Calculated properties

La5Ru4P4O6 [I4/mmm] was studied in r2SCAN, where its mean atomic volume equals 17.6 Å^3/atom.